* product complex of the gas-phase ligand exchange Ni(tmeda)Cl2 + SiH2I2 → Ni(tmeda)ClI + SiH2ClI, triplet; tmeda: tetramethylethylenediamine: ωB97X-D3(BJ) entropy minus the summed entropies of the isolated reactants, all at 1 bar and 298 K -171.8 J/(mol K), sum of Hirshfeld atomic charges Σq over the fragment from reactant 1 0.24 e, α minus β electron population on the first reactant's atoms 1.93
* the product complex of the gas-phase ligand exchange Ir(CH2CHCH2)(CO)3 + SiH3N(CH3)2 → Ir(N(CH3)2)(CO)3 + SiH3CH2CHCH2, singlet: ωB97X-D3(BJ) entropy minus the summed entropies of the isolated reactants, all at 1 bar and 298 K -213.8 J/(mol K), sum of Hirshfeld atomic charges Σq over the fragment from reactant 1 0.19 e
* intermediate of the gas-phase protolysis Ti(CH3)2Cp2 + HI → Ti(CH3)2CpI + CpH, singlet spin state, no reacting bonds other than Ti–C (old) and H–C (new): ωB97X-D3(BJ) entropy minus the summed entropies of the isolated reactants, all at 1 bar and 298 K -131.1 J/(mol K), sum of Hirshfeld atomic charges Σq over the fragment from reactant 1 0.49 e
* the reactant complex of the gas-phase silylation MoBr4 + SiHCl3 → Mo(SiCl3)Br3 + HBr, triplet: ωB97X-D3(BJ) entropy minus the summed entropies of the isolated reactants, all at 1 bar and 298 K -153.9 J/(mol K), Mo–Cl bond length (additional bond between the reactants) 2.73 Å, Mo-Cl Mayer bond order (extra bond between the reactants) 0.33, sum of Hirshfeld atomic charges Σq over the fragment from reactant 1 -0.10 e, α minus β electron population on the first reactant's atoms 1.98
* the reactant complex of the gas-phase ligand exchange WH2Cp2 + Al(N(CH3)2)3 → WH(N(CH3)2)Cp2 + AlH(N(CH3)2)2, singlet: ωB97X-D3(BJ) entropy minus the summed entropies of the isolated reactants, all at 1 bar and 298 K -176.9 J/(mol K), W–Al bond length (additional bond between the reactants) 2.99 Å, W-Al Mayer bond order (extra bond between the reactants) 0.34, H–Al bond length (additional bond between the reactants) 2.27 Å, H-Al Mayer bond order (extra bond between the reactants) 0.23, sum of Hirshfeld atomic charges Σq over the fragment from reactant 1 0.38 e
* encounter complex of SiH2Cl2 and GeH2 preceding the gas-phase insertion that yields GeH3SiHCl2, in the singlet electronic state: ωB97X-D3(BJ) entropy minus the summed entropies of the isolated reactants, all at 1 bar and 298 K -135.3 J/(mol K), Cl–Ge bond length (additional bond between the reactants) 2.63 Å, Cl-Ge Mayer bond order (extra bond between the reactants) 0.30, sum of Hirshfeld atomic charges Σq over the fragment from reactant 1 0.12 e
* reactant complex of the gas-phase abstraction Ru(CH3)Cp(CO)2 + Cl → Ru(CH2)Cp(CO)2 + HCl, spin multiplicity 2: ωB97X-D3(BJ) entropy minus the summed entropies of the isolated reactants, all at 1 bar and 298 K -107.8 J/(mol K), Ru–Cl bond length (additional bond between the reactants) 2.74 Å, Ru-Cl Mayer bond order (extra bond between the reactants) 0.55, sum of Hirshfeld atomic charges Σq over the fragment from reactant 1 0.35 e, α minus β electron population on the first reactant's atoms 0.70
* product complex of the gas-phase protolysis Pt(MeCp)(CH3)3 + CH3CH2OH → Pt(CH3CH2O)(CH3)3 + MeCpH, singlet; MeCpH: 1-methylcyclopentadiene: ωB97X-D3(BJ) entropy minus the summed entropies of the isolated reactants, all at 1 bar and 298 K -182.8 J/(mol K), sum of Hirshfeld atomic charges Σq over the fragment from reactant 1 0.27 e
* product complex of the gas-phase abstraction NbH3Cp2 + Cl → NbH2Cp2 + HCl, spin multiplicity 2: ωB97X-D3(BJ) entropy minus the summed entropies of the isolated reactants, all at 1 bar and 298 K -97.3 J/(mol K), sum of Hirshfeld atomic charges Σq over the fragment from reactant 1 0.19 e, α minus β electron population on the first reactant's atoms 0.99
* reactant complex of the gas-phase abstraction Cu(P(CH3)3)Cp + CH3 → Cu(P(CH2)(CH3)2)Cp + CH4, spin multiplicity 2: ωB97X-D3(BJ) entropy minus the summed entropies of the isolated reactants, all at 1 bar and 298 K -109.9 J/(mol K), sum of Hirshfeld atomic charges Σq over the fragment from reactant 1 -0.01 e, α minus β electron population on the first reactant's atoms 0.04
* pre-reactive complex for gas-phase ligand exchange between Ti(CH3)Cl3 and Al(C2H5)3 to form Ti(C2H5)Cl3 and Al(C2H5)2(CH3), in the singlet electronic state: ωB97X-D3(BJ) entropy minus the summed entropies of the isolated reactants, all at 1 bar and 298 K -175.2 J/(mol K), Cl–Al bond length (additional bond between the reactants) 2.61 Å, Cl-Al Mayer bond order (extra bond between the reactants) 0.24, sum of Hirshfeld atomic charges Σq over the fragment from reactant 1 0.21 e
* intermediate of the gas-phase ligand exchange Rh(MeCp)(chd) + AlCl3 → Rh(chd)Cl + Al(MeCp)Cl2, singlet, with both the old and the new bonds; chd: 1,3-cyclohexadiene: ωB97X-D3(BJ) entropy minus the summed entropies of the isolated reactants, all at 1 bar and 298 K -181.9 J/(mol K), Rh–Cl bond length (additional bond between the reactants) 2.58 Å, Rh-Cl Mayer bond order (extra bond between the reactants) 0.37, sum of Hirshfeld atomic charges Σq over the fragment from reactant 1 0.22 e